Simulation summary

Formula, Space group, Method, Density [g/cm³], Mean distance to the nearest neighbour [Å], Lattice constant b [Å], Lattice constant c [Å], Β of the conventional cell [°], Mean distance from the Ir site to its 6 nearest neighbours [Å]
IrTeBr, C2/m, r²SCAN+D3(BJ), 8.739, 2.601, 3.796, 6.845, 118.7, 2.621